First-principles data

crystal	system	functional	remark	shortest adsorbate-to-substrate O–Mo bond distance [Å]	maximum C–H bond distance in the adsorbate [Å]	intramolecular C–O bond length of the adsorbed species [Å]
CH3O adsorbed on the Mo(321) surface with 2.4 preadsorbed Cp ligands per nm²	1.67 nm² of surface per periodic cell	rev-vdW-DF2	the layer has a lower arrangement that the search missed	2.11	1.11	1.43